Task: estimate the DFT (PBEsol) result for Al7P2As3Sb2 (space group R3m).
Answer: hole conductivity effective mass (directional harmonic mean) 0.272 m0, GH 36.95 GPa, Hill Young's modulus EH 93.94 GPa, elastic tensor component C11 123.9 GPa and elastic tensor component C12 42.87 GPa

Task: estimate the TASK result for Cd2MgSTe2 (space group Cm) (remark: doubtful).
Answer: hole conductivity effective mass (directional harmonic mean) 0.435 m0

Q: What does DFT (r2SCAN) give for LiBaSb (space group P4/nmm)?
A: The hole conductivity effective mass (directional harmonic mean) is 0.232 m0.

Q: What does vdW-DF-cx give for KN3 (space group R-3m)?
A: The hole conductivity effective mass (directional harmonic mean) is 2.364 m0.

Q: What does DFT (r2SCAN) give for CdHg2ZnS4 (space group I-42m)?
A: The hole conductivity effective mass (directional harmonic mean) is 0.222 m0.

Q: What does r²SCAN+D3(BJ) give for BiSb3Se4Te2 (space group Cm)?
A: The hole conductivity effective mass (directional harmonic mean) is 0.602 m0, the maximum zone-centre phonon frequency ω_max of the modelled cell is 188.6 cm-1 and the energy relative to the composition-weighted average of Sb2Se2Te and Bi2Se2Te in their R3m forms is 8.149 meV/atom.

Task: estimate the DFT (PBEsol) result for Ca2AuN (space group R3m).
Answer: hole conductivity effective mass (directional harmonic mean) 2.810 m0

Q: What does vdW-DF3-opt2 give for La2Si2O7 (space group C2/m) (remark: doubtful)?
A: The hole conductivity effective mass (directional harmonic mean) is 2.332 m0.

Task: estimate the DFT-LDA result for Rb2LiIrI5Br (space group Cm) (remark: doubtful).
Answer: hole conductivity effective mass (directional harmonic mean) 2.010 m0

Q: What does SG4 give for CuInGa4Te8 (space group P-42m) (remark: doubtful: the gap is so narrow that the bands may be inverted)?
A: The hole conductivity effective mass (directional harmonic mean) is 0.137 m0.

Task: estimate the DFT (r2SCAN) result for CaCP2 (space group R-3m).
Answer: hole conductivity effective mass (directional harmonic mean) 0.276 m0

Q: What does GLLB-SC give for K3OBr (space group Pm-3m) (remark: doubtful)?
A: The hole conductivity effective mass (directional harmonic mean) is 1.849 m0.

Q: What does TM give for Bi4P2S3 (space group P-3m1) (remark: doubtful)?
A: The hole conductivity effective mass (directional harmonic mean) is 0.303 m0.

Task: estimate the DFT (PBEsol) result for Li3H3ICl2Br3 (space group Cm) (remark: doubtful).
Answer: hole conductivity effective mass (directional harmonic mean) 0.556 m0

Task: estimate the EV93 result for Li2MgC2O6 (space group R-3m).
Answer: hole conductivity effective mass (directional harmonic mean) 1.762 m0

Task: estimate the MS-PBEl result for BeCd3SeTe3 (space group Pmm2).
Answer: hole conductivity effective mass (directional harmonic mean) 0.220 m0